| Crystal | Space group | Case | Theory | Remark | Electron effective mass [mₑ] |
|---|---|---|---|---|---|
| Al4AsSb3 | P-4m2 | - | GGA-PBEsol | - | 0.15 |
| lithium copper scandium sulfide LiCuSc2S4 | I-42m | - | HSE12 | - | 1.19 |
| Hf2SnSSe5 | P3m1 | - | HSE06+D3(BJ) | - | 0.41 |
| Po3TeSe8 | C2 | - | HSE06+D3(BJ) | - | 0.11 |
| ScTlGeI6 | P312 | - | GGA-PBEsol | - | 2.02 |
| CaCd2ZnTe4 | R3m | - | rVV10+U | - | 0.09 |
| Sc3Tl2InSe6 | C2/m | - | HSE | - | 0.82 |
| LiNbO3-type MgTiO3 | R3c | - | MVS | doubtful | 1.95 |
| sodium lithium phosphide NaLi2P | R3m | - | r²SCAN | - | 0.23 |
| InGaSSe | Pm | - | r2SCAN+D3(BJ) | - | 0.17 |
| LiYPdSn | F-43m | - | WC | doubtful | 0.67 |
| Ga2SeSTe | Cc | - | r²SCAN | - | 0.41 |
| CsKLi2Se2 | P4mm | - | r²SCAN | - | 0.32 |
| LuTeH | P-6m2 | - | GGA-PBEsol | doubtful | 0.28 |
| Zn2Hg4Se3S3 | P1 | - | HSE | - | 0.08 |
| Mg3CdTe2S2 | Cmm2 | - | r²SCAN | - | 0.24 |
| scandium indium aluminum nitride Sc2InAl3N6 | P3m1 | - | N12 | - | 0.52 |
| ScAuO2 | P63/mmc | -0.5% biaxial strain in the (0001) plane | AM05 | - | 0.58 |
| Mg2Ga2Se5 | P-3m1 | - | LDA | - | 0.09 |
| SrCaSn4Se6 | C2/m | - | r²SCAN | doubtful | 0.18 |
| ScZnAsO | P4/nmm | - | MN12-L | - | 1.23 |
| NaAg3HfSe4 | P-43m | - | MS1 | - | 0.27 |
| lithium copper hafnium bromide LiCuHfBr6 | R3 | - | PBEsol+U+D3(BJ) | doubtful | 1.61 |
| In2Al2P3Sb | Cm | - | r²SCAN | - | 0.15 |
| LiGaSTe | Cc | - | TASK | doubtful | 0.72 |
| strontium yttrium lithium selenide SrYLiSe3 | Cmcm | - | GGA-PBEsol | - | 0.46 |
| Mg2Cd2SeS3 | P1 | - | SCAN+rVV10 | - | 0.21 |
| ZnInGaSe2STe | P1 | - | WC | - | 0.13 |
| ZnGa2SSe3 | P1 | - | mBJ | - | 0.25 |
| MgZn3S2Te2 | R3m | - | GGA-PBEsol | - | 0.13 |
| ScGe2SbSe5 | Cm | - | HLE17 | doubtful | 0.51 |
| Cu2InAlSe3S | P1 | - | r²SCAN | - | 0.13 |